[r2SCAN with spin-orbit coupling] CaIrGe3 (space group #107): Fermi-surface-averaged spin splitting in r²SCAN = 167 meV
[r2SCAN with spin-orbit coupling] InTa2Se4 (space group #44): Fermi-surface-averaged spin splitting in r²SCAN = 159 meV
[r2SCAN with spin-orbit coupling] Zr2PdSb3 (space group #115): Fermi-surface-averaged spin splitting in r²SCAN = 48 meV
[r2SCAN with spin-orbit coupling] TaWSi (space group #189): Fermi-surface-averaged spin splitting in r²SCAN = 107 meV
[r2SCAN with spin-orbit coupling] Hf2PtSi (space group #38): Fermi-surface-averaged spin splitting in r²SCAN = 130 meV
[r2SCAN with spin-orbit coupling] Hf2IrSi (space group #38): Fermi-surface-averaged spin splitting in r²SCAN = 130 meV